Calculated properties

| Compound | Symmetry | Case | Method | Result |
|---|---|---|---|---|
| Ir₂Si₃ | C2/c, monoclinic | - | r2SCAN | crystallographic density D_x 10.69 g/cm3; energy relative to competing phases 105 meV atom⁻¹; cohesive energy E_c 6.23 eV per atom; DOS at E_F 0.23 per eV per atom |
| NaAuHfO₃ | C2/m, monoclinic | - | r2SCAN | ΔE_f -2.33 eV per atom |
| LaYIrO5 | C2/m | - | r2SCAN | average volume per atom 14.4 Å3/atom |
| Ti4Co3Pd9 | P-3m1 | (0001) surface | r2SCAN | specific surface energy 1.68 J m-2 |